Calculated properties

According to r²SCAN, Mg$_{2}$ZnN$_{2}$ [P6$_{3}$/mmc, #194] has a bulk modulus of 104 GPa.
According to r²SCAN, LaOCl [R$\bar{3}$m, #166] has a bulk modulus of 23 GPa.
According to r2SCAN+rVV10, MgF$_{2}$ [I4$_{1}$/amd, #141] has a bulk modulus of 81 GPa. Experiment gives MgF2 (rutile, P42/mnm) a bulk modulus of 99.6 GPa (isothermal, ultrasonic).
According to r²SCAN, ZrNbC2 [R-3m] has a bulk modulus of 271 GPa.